First-principles data

Task: estimate the BEEF-vdW result for CuWO3F2 (space group No. 11).
Answer: magnetic moment 0.14 μB/atom

Q: What does r²SCAN give for MgZn3Te4 (space group No. 215)?
A: The formation energy is -0.67 eV/atom.

Task: estimate the GAM result for Hg3TeSe2 (space group No. 36) (-2% uniaxial strain parallel to [001]).
Answer: energy relative to the unstrained cell 2.236 meV/atom and uniaxial stress, positive in tension -0.940 GPa

Task: estimate the MACE-MPA-0 (machine-learned potential) result for SnGeGa4Se8 (space group R3m).
Answer: volume 25.6 Å³/atom

Q: What does PET-OMat-S (machine-learned potential) give for FeCu3 (space group No. 63) (remark: doubtful)?
A: The formation energy is 0.18 eV/atom.

Task: estimate the MS-PBEl result for GaPdMn2N (space group No. 123) (remark: not the ground state; doubtful: it relaxed to a cell whose proportions differ from the given one's by over 8%).
Answer: formation energy -0.21 eV/atom

Q: What does PBEsol give for a sheet of WMoO6?
A: The hole mass (harmonic mean over directions) is 1.195 m_e.

Q: What does PET-OMat-S (machine-learned potential) give for Ba3CaSe4 (space group P4/mmm)?
A: The elastic constant C44 is 16.38 GPa, the Poisson's ratio (Hill average) is 0.251, the longitudinal speed of sound in a polycrystal is 3.819 km/s, the transverse speed of sound in a polycrystal is 2.202 km/s and the elastic Debye temperature is 222.5 K.

Q: What does PBEsol+SOC give for KU2S6 (space group No. 71) (remark: doubtful)?
A: The magnetic moment is 0.26 μB/atom.

Q: What does PET-MAD-S 1.6 (machine-learned potential) give for Au2CdSiSeTe3 (space group P1) (remark: without LO-TO splitting)?
A: The highest zone-center phonon is 385 cm-1.

Q: What does PET-OMat-S (machine-learned potential) give for PdMn2B (space group No. 63) (remark: not the ground state)?
A: The formation energy is -0.15 eV/atom.

Task: estimate the Stillinger-Weber (force field) result for Cd3S2Te (space group No. 8).
Answer: volume 27.6 Å³/atom

Q: What does r²SCAN give for VSnS4 (space group No. 82)?
A: The volume is 26.4 Å³/atom.

Q: What does LDA give for MgCdRh8Zn4Ge2 (space group No. 139)?
A: The density of states within about 0.4 eV of the Fermi level is 0.360 states/eV per atom.

Task: estimate the GLLB-SC result for KRbCd2Ir2Cl12 (space group No. 5) (+1% uniaxial strain parallel to [100]).
Answer: computed band gap 3.82 eV

Task: estimate the PET-OMAD-S (machine-learned potential) result for Pb3Se2Te (space group No. 10).
Answer: volume 30.1 Å³/atom

Task: estimate the r²SCAN result for CaCu3O4 (space group No. 65) (remark: doubtful).
Answer: magnetic moment 0.12 μB/atom

Task: estimate the OFR2 result for YCuO3 (space group No. 167) (remark: doubtful: it includes the strain energy of another functional's geometry).
Answer: formation energy -2.13 eV/atom

Q: What does PET-OMat-S (machine-learned potential) give for PdCoIn4 (space group P4/mmm)?
A: The volume is 21.2 Å³/atom.

Task: estimate the r²SCAN result for CuGa4MnSe8 (space group R3m).
Answer: magnetic moment 0.28 μB/atom

Task: estimate the PBEsol result for RbBr (rubidium bromide) (space group No. 160).
Answer: electron effective mass 0.37 m_e

Q: What does PBEsol give for FePd4Mn4 (space group C2/m) (remark: not the ground state; without LO-TO splitting)?
A: The highest zone-center phonon is 249 cm-1.

Q: What does r2SCANh give for Cs2PbHfSe4 (space group No. 10)?
A: The volume is 32.2 Å³/atom.

Q: What does r²SCAN give for Mg2Cd2S3Se (space group R3m) (on the lattice of Mg2Zn2S3Se)?
A: The onset of strong absorption (10 per μm) is 4.189 eV, the reflectance at 589 nm is 16.13 %, the refractive index at 589 nm is 2.342, the extinction coefficient at 589 nm is 0.000, the refractive index at 193 nm is 2.713 and the extinction coefficient at 193 nm is 1.490.